Computed values

1. Hf2Sn3O10 (space group Cmmm): GGA-PBEsol mean electron effective mass 0.31 electron masses
2. Sn2CaLi (space group F-43m, no. 216): GGA-PBEsol density of states within about 0.2 eV of the Fermi level 0.460 states/eV per atom, mean Fermi velocity 5.628 10⁵ m/s